| formula | case | theory | length of the new Si-O bond in the product [Å] | length of the new Cl-Zr bond in the product [Å] |
|---|---|---|---|---|
| bare m-ZrO₂(1̄11) | reaction SiH2Cl2 → SiH2Cl* + Cl* (dissociative adsorption), simulation cell of area 1.33 nm² | r²SCAN+rVV10 | 1.62 | 2.48 |